| Formula | Space group | Case | Theory | Remark | Result |
|---|---|---|---|---|---|
| orthorhombic Nb$_5$B$_2$P | Fmmm, no. 69 | - | GGA-PBEsol | - | density of states within about 0.4 eV of the Fermi energy 0.297 states/eV per atom |
| rhombohedral Ti$_2$CoAl(11$\bar{2}$0) surface | R3m, no. 160 | 8.5 Å thick layer | DFT-LDA | doubtful | workfunction 3.24 eV |